Simulation summary

We ran DFT-PBE on MoTiAgAl6 in P2 (at 7.5 GPa) and found that its cell parameter a is 4.828 angstrom, its b-axis lattice constant is 6.761 angstrom, its lattice constant c is 4.841 angstrom, its ρ_calc is 4.981 g/cm^3 and its mean distance to the closest neighbouring atom is 2.619 angstrom.
We ran DFT-PBE on HfNbAlC in P-3m1 and found that its cell parameter a is 3.199 angstrom, its lattice constant c is 14.15 angstrom, its ρ_calc is 8.218 g/cm^3 and its mean distance to the closest neighbouring atom is 2.393 angstrom.
We ran DFT-PBE on ordered Sn0.25Ge0.25Si0.5O2 in P1 (ε_[001] = +1.6%, uniaxial) and found that its cell parameter a is 5.343 angstrom, its b-axis lattice constant is 5.552 angstrom, its lattice constant c is 7.444 angstrom, its ρ_calc is 2.918 g/cm^3, its mean distance to the closest neighbouring atom is 1.682 angstrom and its d_min(Sn–first shell) is 1.939 angstrom.
When Ti5VC4 in P-3m1 is calculated with DFT-PBEsol, the cell parameter a is 3.024 angstrom, the lattice constant c is 14.82 angstrom, the ρ_calc is 4.789 g/cm^3 and the mean distance to the closest neighbouring atom is 2.062 angstrom.